{"formula": "magnesium cadmium zinc sulfide (Mg2CdZnS4)", "sg": "Pmn21, orthorhombic", "xc": "r2SCAN+rVV10", "ΔE_f [eV per atom]": -1.26}
{"formula": "CaIrO3-type Al2O3", "sg": "Cmcm", "xc": "r2SCAN", "ΔE_f [eV per atom]": -3.02, "experimental value": "Al2O3 (phase not stated): formation enthalpy = -1669.8 kJ/mol, or -3.4613 eV/atom (298 K)"}
{"formula": "Ge4Te3S", "sg": "Pc", "xc": "r2SCAN+rVV10", "ΔE_f [eV per atom]": -0.06}
{"formula": "Fe3Ni8 intermetallic", "sg": "C2/m, monoclinic", "xc": "r2SCAN", "ΔE_f [eV per atom]": -0.10}
{"formula": "monocalcium aluminate", "sg": "P21/c, monoclinic", "xc": "r2SCAN", "ΔE_f [eV per atom]": -3.32, "experimental value": "formation enthalpy = -2323 kJ/mol (monoclinic)"}
{"formula": "bismuth ruthenium telluride (BiRuTe)", "sg": "P21/c, monoclinic", "xc": "r2SCAN", "ΔE_f [eV per atom]": -0.22}
{"formula": "LiZnPO4·H2O", "sg": "Pna21, orthorhombic", "xc": "r2SCAN+rVV10", "ΔE_f [eV per atom]": -1.96}
{"formula": "yttrium fluoride", "sg": "Pm-3m, cubic", "xc": "r2SCAN+rVV10", "ΔE_f [eV per atom]": -4.38, "experimental value": "YF3 (Pnma): formation enthalpy = -4.4535 eV/atom (298 K)"}
{"formula": "CsAsTeO6", "sg": "Imma, orthorhombic", "xc": "r2SCAN", "ΔE_f [eV per atom]": -1.37}
{"formula": "TaPt3", "sg": "Pmmn", "xc": "r2SCAN", "ΔE_f [eV per atom]": -0.76}
{"formula": "Y4GeS3", "sg": "R-3m, rhombohedral", "xc": "PBEsol", "ΔE_f [eV per atom]": -1.85}
{"formula": "ZnNi9O10", "sg": "P-1", "xc": "HSE06", "ΔE_f [eV per atom]": -1.47}
{"formula": "L21 InAg2Gd", "xc": "r2SCAN", "ΔE_f [eV per atom]": -0.38}
{"formula": "CoPdP", "sg": "P4/nmm", "xc": "r2SCAN", "ΔE_f [eV per atom]": -0.55}
{"formula": "TeCl", "sg": "C2/m, monoclinic", "xc": "rev-vdW-DF2", "ΔE_f [eV per atom]": -0.46}
{"formula": "Pr2Ga intermetallic", "sg": "Pnma, orthorhombic", "xc": "r2SCAN", "ΔE_f [eV per atom]": -0.46}
{"formula": "SnZnAsP", "sg": "I212121, orthorhombic", "xc": "r2SCAN+rVV10", "ΔE_f [eV per atom]": -0.25}
{"formula": "D03 trimanganese silicide", "xc": "r2SCAN", "ΔE_f [eV per atom]": -0.20, "experimental value": "formation enthalpy = -136.8 kJ/mol"}
{"formula": "lanthanum ruthenium silicide (LaRuSi3)", "sg": "I4mm, tetragonal", "xc": "r2SCAN", "ΔE_f [eV per atom]": -0.73}
{"formula": "NbFeSb", "sg": "F-43m", "xc": "r2SCAN", "ΔE_f [eV per atom]": -0.26}
{"formula": "Ca3LaAu4", "sg": "Im-3m", "xc": "r2SCAN", "ΔE_f [eV per atom]": -0.83}
{"formula": "SrCaLa3AlO8", "sg": "Amm2", "xc": "HSE06", "ΔE_f [eV per atom]": -3.20}
{"formula": "Cs2Se", "sg": "Pnma", "xc": "r2SCAN", "ΔE_f [eV per atom]": -1.28}
{"formula": "chromium tungsten selenide (CrWSe4)", "sg": "P-6m2, hexagonal", "xc": "r2SCAN+rVV10", "ΔE_f [eV per atom]": -0.57}
{"formula": "Hf2Mn intermetallic", "sg": "Fd-3m, cubic", "xc": "r2SCAN", "ΔE_f [eV per atom]": -0.06}
{"formula": "TaCr", "sg": "Pm-3m", "xc": "r2SCAN", "ΔE_f [eV per atom]": 0.08}
{"formula": "magnesium vanadium oxide (Mg4VO5)", "sg": "C2/m, monoclinic", "xc": "HSE06", "ΔE_f [eV per atom]": -2.73}
{"formula": "Ta3Ni4 intermetallic", "sg": "I4/mmm, tetragonal", "xc": "r2SCAN", "ΔE_f [eV per atom]": -0.27}
{"formula": "tetragonal pentatungsten trisilicide", "xc": "r2SCAN", "ΔE_f [eV per atom]": -0.16, "experimental value": "formation enthalpy = -135.1 kJ/mol (tetragonal, 298 K)"}
{"formula": "thulium manganese gallium silicide (Tm3Mn3Ga2Si)", "sg": "P-62m, hexagonal", "xc": "r2SCAN", "ΔE_f [eV per atom]": -0.56}
{"formula": "copper scandium selenide (CuScSe2)", "sg": "I-42d, tetragonal", "xc": "r2SCAN+rVV10", "ΔE_f [eV per atom]": -1.11}
{"formula": "O3-MoLiO2", "xc": "r2SCAN+rVV10", "ΔE_f [eV per atom]": -2.05}